DFT results

formula; functional; remark; result
TaON(100) covered by Ag2BaS2(0001); r²SCAN+rVV10; -; "work of interfacial separation 0.525 J/m²; shortest film–substrate distance 2.32 angstrom; interface dipole (ID) -0.205 eV"
Ga4GeO8(001) covered by tetragonal GeO2(110); r²SCAN+rVV10; -; "work of interfacial separation 2.38 J/m²; shortest film–substrate distance 1.88 angstrom; interface dipole (ID) 0.496 eV"
Cu2CdSiTe4(103) covered by Ta2C(01-11); r²SCAN+rVV10 with HSE06 band edges; this method failed a lab check: a barrier's change between two metals on one substrate; "φ_Bn 0.436 eV; φ_Bp 0.704 eV"
SiGe(110) covered by Ta2GaC(0001); r²SCAN+rVV10; -; "shortest film–substrate distance 2.56 angstrom; interface dipole (ID) 0.262 eV"
Fddd Sc2Se3(001) on F-43m CdTe(110); r²SCAN+rVV10 with HSE06 band edges; -; "valence band step from CdTe to Sc2Se3 -0.0151 eV; conduction band step from CdTe to Sc2Se3 -0.0573 eV"
P63/mmc NbSe2(0001) on R-3m La2GeI2(0001); r²SCAN+rVV10; -; "shortest film–substrate distance 3.69 angstrom; interface dipole (ID) 0.780 eV"
Pb(001)–SrHfO3(001) interface; r²SCAN+rVV10; this method failed a lab check: a work of adhesion's change between two substrates; "work of separation (WoS) 0.520 J/m²; W_adh (upper limit 2 × metal surface energy) 0.524 J/m²; contact angle θ 82.9 °"
SrO(100) covered by Cu(100); r²SCAN+rVV10; this method failed a lab check: work of separation; work of interfacial separation 0.921 J/m²
P42/mnm RuO2(110) on P4/nmm LaSF(001); r²SCAN+rVV10; -; "shortest film–substrate distance 1.67 angstrom; interface dipole (ID) -0.125 eV"
F-43m CdS(100) on Pnma Sb2S3(100); r²SCAN+rVV10; -; "work of interfacial separation 0.307 J/m²; shortest film–substrate distance 2.68 angstrom; interface dipole (ID) 0.424 eV"
Pbcn CaNb2O6(100) on I41/amd TiO2(101); r²SCAN+rVV10 with HSE06 band edges; -; "valence band step from TiO2 to CaNb2O6 2.58 eV; conduction band step from TiO2 to CaNb2O6 4.27 eV"
Y2SiO5(11-1) covered by CuAl(10-1); r²SCAN+rVV10; this method failed a lab check: work of separation; work of interfacial separation 1.54 J/m²
cubic CdSe(110) covered by cubic ZnS(110); r²SCAN+rVV10; -; "work of interfacial separation 0.248 J/m²; shortest film–substrate distance 2.52 angstrom; interface dipole (ID) 0.0552 eV"
Cu(111) covered by SiTe2(0001), coincidence cell 2; r²SCAN+rVV10; -; "work of interfacial separation 1.67 J/m²; shortest film–substrate distance 2.45 angstrom; ΔΦ (SiTe2 relative to Cu) 0.285 eV"
IrNb/a-ZrO2; r²SCAN with HSE06 band edges; "a learned potential made the glass; doubtful"; φ_Bp 3.70 eV
Pm-3m K3OI(100) on Fm-3m SrO(100); r²SCAN+rVV10 with HSE06 band edges; -; "valence band step from SrO to K3OI 1.09 eV; conduction band step from SrO to K3OI -1.33 eV"